r²SCAN+rVV10 gives the reaction Si-O + HCl → Si-Cl + H-O of one molecule with one Si-O bond in Zn₂SiO₄ glass (at one 1.63 Å bond picked for a low transition state, with the attacked Si bonded to 4 O, and the leaving O to 1 Si and 2 Zn at angles of 98° and 110° to the bond, in the product) (remark: a learned potential made the glass; other bonds change too; the molecule splits at another bond first) a Bader charge on the attacked Si atom of 3.15 e, a Bader charge of the leaving oxygen of -1.27 e, a Bader effective charge of the Cl atom originating from the molecule of -0.74 e and a transferred-H Bader charge of 0.59 e. r²SCAN+rVV10 predicts that the reaction Si-C + H2S → Si-SH + H-C of one molecule with one Si-C bond in hydrogen-free a-SiOC containing 9 at.% carbon (Si₄₂C₁₀O₆₄ cell) (at one 1.89 Å bond picked as typical, with the attacked Si bonded to 2 O and 2 C, and the leaving C to 4 Si at angles of 82°, 112° and 120° to the bond, at the transition state) (remark: the glass is a bond-switching model) has a Bader charge on the attacked Si atom of 2.95 e, a Bader charge of the leaving carbon of -2.40 e, a Bader effective charge of the S atom originating from the molecule of -0.35 e and a transferred-H Bader charge of 0.11 e. r²SCAN+rVV10 gives the reaction Si-N + HBr → Si-Br + H-N of one molecule with one Si-N bond in amorphous SiOCN with 11% H (modelled as Si40O40N18C10H14) (at one 1.73 Å bond picked as typical, with the attacked Si bonded to 3 O and 1 N, and the leaving N to 3 Si at angles of 115° and 122° to the bond, in the product) (remark: the glass is a bond-switching model) a Bader charge on the attacked Si atom of 3.10 e, a Bader charge of the leaving nitrogen of -2.03 e, a Bader effective charge of the Br atom originating from the molecule of -0.67 e and a transferred-H Bader charge of 0.48 e. r²SCAN+rVV10 predicts that the reaction Si-H + CH3OH → Si-OCH3 + H2 of one molecule with one Si-H bond in hydrogenated amorphous Si network (H₁₂Si₁₀₈) in which 10% of the atoms are H (at one 1.49 Å bond picked as typical, with the attacked Si bonded to 1 H and 3 Si, and the leaving H to 1 Si, before the molecule comes) (remark: a learned potential made the glass) has a Bader charge on the attacked Si atom of 0.66 e and a Bader charge of the leaving hydrogen of -0.63 e. r²SCAN+rVV10 gives the reaction Si-O + HCl → Si-Cl + H-O of one molecule with one Si-O bond in x = 1.5 composition of a-SiOₓ modeled by Si₄₄O₆₆ (at one 1.63 Å bond picked for a low product, with the attacked Si bonded to 4 O, and the leaving O to 2 Si at an angle of 153° to the bond, in the product) (remark: the glass is a bond-switching model) a Bader charge on the attacked Si atom of 3.21 e, a Bader charge of the leaving oxygen of -1.49 e, a Bader effective charge of the Cl atom originating from the molecule of -0.76 e and a transferred-H Bader charge of 0.67 e. r²SCAN+rVV10 gives the reaction Si-Si + H2S → Si-SH + H-Si of one molecule with one Si-Si bond in hydrogenated amorphous silicon-carbon alloy (a-SiC:H) with 42 at.% H (model composition Si₄₀C₄₄H₆₀) (at one 2.39 Å bond picked as typical, with the attacked Si bonded to 1 H, 2 C and 1 Si, and the leaving Si to 2 C and 2 Si at angles of 95°, 115° and 130° to the bond, at the transition state) (remark: the glass is a bond-switching model; other bonds change too) a Bader charge on the attacked Si atom of 2.57 e, a Bader charge of the leaving silicon of 1.57 e, a Bader effective charge of the S atom originating from the molecule of -0.34 e and a transferred-H Bader charge of -0.55 e. r²SCAN+rVV10 gives the reaction Si-N + CH3OH → Si-OCH3 + H-N of one molecule with one Si-N bond in a-SiBCN containing 8 at.% H (Si₂₈B₂₄N₅₄C₈H₁₀ cell) (at one 1.78 Å bond picked as typical, with the attacked Si bonded to 4 N, and the leaving N to 3 Si at angles of 111° and 122° to the bond, at the transition state) (remark: the glass is a bond-switching model; other bonds change too) a Bader charge on the attacked Si atom of 3.07 e, a Bader charge of the leaving nitrogen of -2.20 e, a Bader effective charge of the O atom originating from the molecule of -1.36 e and a transferred-H Bader charge of 0.58 e. r²SCAN+rVV10 gives the reaction Si-O + H2S → Si-SH + H-O of one molecule with one Si-O bond in organosilicate glass (SiCOH) with one methyl group to three Si (modelled as Si30C10O55H30) (at one 1.63 Å bond picked for a low product, with the attacked Si bonded to 3 O and 1 C, and the leaving O to 2 Si at an angle of 151° to the bond, at the transition state) (remark: the glass is a bond-switching model) a Bader charge on the attacked Si atom of 2.98 e, a Bader charge of the leaving oxygen of -1.54 e, a Bader effective charge of the S atom originating from the molecule of -0.51 e and a transferred-H Bader charge of 0.54 e. r²SCAN+rVV10 predicts that the reaction Si-O + HBr → Si-Br + H-O of one molecule with one Si-O bond in amorphous SiO2 of ordinary density, built by bond switching (at one 1.63 Å bond picked for a low product, with the attacked Si bonded to 4 O, and the leaving O to 2 Si at an angle of 133° to the bond, in the product) (remark: the glass is a bond-switching model) has a Bader charge on the attacked Si atom of 3.14 e, a Bader charge of the leaving oxygen of -1.46 e, a Bader effective charge of the Br atom originating from the molecule of -0.68 e and a transferred-H Bader charge of 0.65 e. r²SCAN+rVV10 predicts that the reaction Si-O + HCl → Si-Cl + H-O of one molecule with one Si-O bond in La₂Si₂O₇ glass (at one 1.6 Å bond picked for a low transition state, with the attacked Si bonded to 4 O, and the leaving O to 1 Si and 2 La at angles of 95° and 116° to the bond, in the product) (remark: a learned potential made the glass; other bonds change too; the molecule falls apart with no barrier; the attacked bond doesn't fully break) has a Bader charge on the attacked Si atom of 3.18 e, a Bader charge of the leaving oxygen of -1.47 e, a Bader effective charge of the Cl atom originating from the molecule of -0.74 e and a transferred-H Bader charge of 0.65 e. r²SCAN+rVV10 predicts that the reaction Si-Si + HBr → Si-Br + H-Si of one molecule with one Si-Si bond in x = 1.75 composition of a-SiOₓ modeled by Si₄₀O₇₀ (at one 2.38 Å bond picked as typical, with the attacked Si bonded to 3 O and 1 Si, and the leaving Si to 3 O and 1 Si at angles of 107°, 108° and 118° to the bond, with the molecule beside it, before it reacts) (remark: the glass is a bond-switching model) has a Bader charge on the attacked Si atom of 2.39 e, a Bader charge of the leaving silicon of 2.53 e, a Bader effective charge of the Br atom originating from the molecule of -0.25 e and a transferred-H Bader charge of 0.26 e. r²SCAN+rVV10 predicts that the reaction Si-H + NH3 → Si-NH2 + H2 of one molecule with one Si-H bond in silicon-rich amorphous SiN:H network in which H makes up 13% of the atoms (Si₅₂N₅₆H₁₆ cell) (at one 1.49 Å bond picked for a low transition state, with the attacked Si bonded to 2 H and 2 N, and the leaving H to 1 Si, in the product) (remark: the glass is a bond-switching model) has a Bader charge on the attacked Si atom of 3.02 e and a Bader effective charge of the N atom originating from the molecule of -1.67 e. r²SCAN+rVV10 gives the reaction Si-O + CH3OH → Si-OCH3 + H-O of one molecule with one Si-O bond in amorphous SiO₂ with one OH group per six Si atoms (Si₃₆O₇₅H₆ model) (at one 1.64 Å bond picked as typical, with the attacked Si bonded to 4 O, and the leaving O to 2 Si at an angle of 132° to the bond, before the molecule comes) (remark: the glass is a bond-switching model) a Bader charge on the attacked Si atom of 3.27 e and a Bader charge of the leaving oxygen of -1.63 e.